Calculated properties

Q: What does DFT-r2SCAN give for GeInMn₂ (P4/mmm) (remark: doubtful: it includes the strain energy of another functional's geometry)?
A: The formation energy is 0.17 eV per atom.

Task: estimate the DFT-HSE06 result for Pt₂Sn₅ (R-3m).
Answer: formation energy -0.38 eV per atom

Q: What does MACE-MPA-0 (machine-learned potential) give for CrN₄Sc₃ (P2/c)?
A: The formation energy is -1.58 eV per atom.

Task: estimate the r²SCAN+D3(BJ) result for C8H21NO4Se (P-1) (remark: doubtful: it includes the strain energy of another functional's geometry).
Answer: formation energy -0.36 eV per atom

Q: What does GAM give for NbV4Co (F-43m) (remark: doubtful)?
A: The formation energy is 0.22 eV per atom.

Task: estimate the DFT-PBEsol result for Ga2Al3NP4 (R3m).
Answer: formation energy -0.49 eV per atom

Q: What does SCAN give for AlGa₂N₄Sc (I-4) (remark: doubtful: it includes the strain energy of another functional's geometry)?
A: The formation energy is -1.09 eV per atom.

Q: What does SCAN+rVV10 give for Y2Pt10In3Ga (Amm2) (remark: doubtful: it includes the strain energy of another functional's geometry)?
A: The formation energy is -0.79 eV per atom.

Q: What does DFT-PBEsol give for ReMoP2 (P63/mmc)?
A: The formation energy is -0.48 eV per atom.

Q: What does DFT-PBEsol give for Ga₆NiSr (P4/mmm)?
A: The formation energy is -0.41 eV per atom.

Task: estimate the revTPSS result for Re₃Si (Fm-3m).
Answer: formation energy 0.08 eV per atom
As measured, Re3Si (phase not stated) has a formation enthalpy of -51.7 kJ/mol (298 K).

Task: estimate the DFT-r2SCAN result for AgTe₂Zn (Aem2) (remark: doubtful: it includes the strain energy of another functional's geometry).
Answer: formation energy -0.23 eV per atom

Q: What does DFT-PBEsol give for AsAu₃Se₄ (P-43m)?
A: The formation energy is 0.10 eV per atom.

Q: What does DFT-r2SCAN give for GaY₄Zn₃ (R-3m)?
A: The formation energy is -0.49 eV per atom.

Q: What does DFT-HSE06 give for MgAgGaTe3 (Cm)?
A: The formation energy is -0.59 eV per atom.

Task: estimate the DFT-r2SCAN result for MgHf2C (R3m).
Answer: formation energy -0.55 eV per atom